When the reaction Ru(PhEt)(Et-chd·H)* + H2 → RuH(PhEt)(Et-chd·H)* + H* (with that H on an atom that held the fragment) on Cu2O(100) with 5.6 bridging OH per nm² (a model of copper's native oxide), carrying the product of O-H* + Ru(PhEt)(Et-chd) → O-Ru(PhEt)(Et-chd·H)* (slab cell with a surface area of 1.43 nm²) is calculated with r²SCAN+rVV10, the H–O separation at the saddle point for the bond that forms is 1.83 Å, the Ru–H separation at the saddle point for the bond that forms is 2.27 Å, the H-H separation in the transition state, bond broken in the reaction is 0.78 Å and the lower bound for the imaginary normal-mode frequency of the first-order saddle point is 338 cm⁻¹. We ran r²SCAN+rVV10 on the reaction C6H11O* + H* → C6H12O at a full inhibitor layer of 3-hexyne (bound by hexyne + H* → C6H11*; 3.0 per nm²) on hydroxylated monoclinic ZrO2(-111) facet bearing 4.5 bridging OH groups per square nanometer (slab cell with a surface area of 1.33 nm²) and found that its H–O separation at the saddle point for the bond that forms is 1.16 Å, its dTS(O–H) of the bond cleaved in the reaction is 1.37 Å, its dTS(C–Zr) of the bond cleaved in the reaction is 3.27 Å, its dTS(O–Zr) of the bond cleaved in the reaction is 2.56 Å, its lower bound for the imaginary normal-mode frequency of the first-order saddle point is 847 cm⁻¹ and its zero-point correction to the energy barrier (ΔZPE‡) is -0.11 eV. We ran r²SCAN+rVV10 on the reaction OctSH → C8H17S* + H* (by S-H scission; OctSH = 1-octanethiol) on a-Al2O3 (7.2 OH/nm²) (slab cell with a surface area of 2.22 nm²) (remark: one patch of a glass that a learned potential made; the slab has a lower form) and found that its H–O separation at the saddle point for the bond that forms is 1.20 Å, its S–Al separation at the saddle point for the bond that forms is 2.39 Å, its dTS(S–H) of the bond cleaved in the reaction is 1.66 Å and its lower bound for the imaginary normal-mode frequency of the first-order saddle point is 686 cm⁻¹. We ran r²SCAN+rVV10 on the reaction MoO2Br* + H2 → MoHOBr(OH)* on amorphous Si3N4 surface with 4.3 NH2 and 4.3 NH groups per nm² after MoO2Br2 reacts with N-H* to form N-MoO2Br* and release HBr (slab cell with a surface area of 1.16 nm²) (remark: one patch of a glass that a learned potential made; the precursor's own reaction is doubtful; the slab has a lower form) and found that its H–O separation at the saddle point for the bond that forms is 1.12 Å, its Mo–H separation at the saddle point for the bond that forms is 1.92 Å, its H-H separation in the transition state, bond broken in the reaction is 1.27 Å and its lower bound for the imaginary normal-mode frequency of the first-order saddle point is 1179 cm⁻¹. We ran r²SCAN+rVV10 on the reaction AsH3 → AsH2* + H* (with the H going to the surface's O) on amorphous HfO2 with 6.7 OH per nm² (1.19 nm² cell) (remark: one patch of a glass that a learned potential made; other bonds change too) and found that its H–O separation at the saddle point for the bond that forms is 1.27 Å, its As–Hf separation at the saddle point for the bond that forms is 2.94 Å, its dTS(As–H) of the bond cleaved in the reaction is 1.80 Å, its lower bound for the imaginary normal-mode frequency of the first-order saddle point is 836 cm⁻¹ and its zero-point correction to the TS energy referenced to the separated reactants is -0.02 eV. We ran r²SCAN+rVV10 on the reaction O-BCl2* + H2O + H2O → O-BCl(OH)* + HCl + H2O (co-reactant's ligand exchange; following O-H* + BCl3 → O-BCl2* + HCl; the grafted B is bonded to one O of the surface) on hydroxylated α-cristobalite SiO2(101) with 4.9 single silanols per nm² (lateral cell area of 1.63 nm²) and found that its TS distance between the H and O atoms that become bonded is 0.98 Å, its TS distance between the H and Cl atoms that become bonded is 1.78 Å, its TS distance between the B and O atoms that become bonded is 1.40 Å, its R(O-H) in the transition-state geometry, shorter of the two bonds broken is 1.07 Å, its TS bond length of the longer of the two O–H bonds that are cleaved is 1.91 Å and its d(B–Cl) at the TS (bond cleaved) is 2.30 Å. When the reaction O-H* + O-Ti(OiPr)3* → (O)2Ti(OiPr)2* + iPrOH (later ligand exchange; following O-H* + Ti(OiPr)4 → O-Ti(OiPr)3* + iPrOH; the grafted Ti is bonded to one O and one OH of the surface) on hydroxylated anatase TiO2(001), with 4.7 terminal OH per nm² (1.28 nm² cell) is calculated with r²SCAN+rVV10, the TS distance between the H and O atoms that become bonded is 1.22 Å, the d(O–H) at the TS (bond cleaved) is 1.18 Å, the d(Ti–O) at the TS (bond cleaved) is 1.97 Å and the lower bound on the size of the imaginary frequency along the reaction coordinate at the TS is 432 cm⁻¹. We ran r²SCAN+rVV10 on the reaction H2 → H* + H* (with one H going to the surface's O) on (110)-oriented W with a (2×1) superstructure of O in threefold hollows (one O per two surface W atoms) (slab cell with a surface area of 1.13 nm²) and found that its H–O separation at the saddle point for the bond that forms is 1.23 Å, its H-H separation in the transition state, bond broken in the reaction is 1.07 Å and its lower bound for the imaginary normal-mode frequency of the first-order saddle point is 1364 cm⁻¹.